formula	method	remark	result
CuGa2 on AlGaAs2(110)	r²SCAN with HSE06 band edges	this method failed its lab check	electron barrier 1.06 eV; hole barrier 0.68 eV
WTeS/arsenene heterobilayer	HSE06 with r²SCAN's spin-orbit shift	-	calculated lower sheet's gap 2.117 eV; calculated upper sheet's gap 1.649 eV
P-31m Ta2N(10-10) on F-43m BeSe(110)	r²SCAN+rVV10	-	shortest distance across 1.62 Å; interface dipole 0.13 eV
α-Ga<sub>2</sub>O<sub>3</sub>(11-20)/Nb<sub>3</sub>Au interface	DFT-r2SCAN	-	interface energy -1.86 J/m²